Calculated properties

HfO4Si (No. 216) by DFT-PBE (remark: doubtful) -> directional harmonic mean hole mass ⟨1/mh*⟩⁻¹ 2.019 m0
O5SbTa (No. 38) by DFT-PBE (remark: doubtful) -> directional harmonic mean hole mass ⟨1/mh*⟩⁻¹ 2.839 m0
As2Sb2Se3Te3 (No. 6), -1.2% [100] uniaxial strain by PET-OMAD-S+D3(BJ) (machine-learned potential) -> E_strained − E_unstrained 0.418 meV atom⁻¹, uniaxial normal stress (compression negative) -0.441 GPa
Na2O3Si (No. 36), (010) biaxial strain, ε∥ = +2%, ε⊥ = 0 by r2SCAN+D4 -> conduction-band effective mass 0.47 m0